tetragonal Mn2P (I4/mcm, #140) by PET-OMat-S (machine-learned potential) → enthalpy of formation -0.34 eV per atom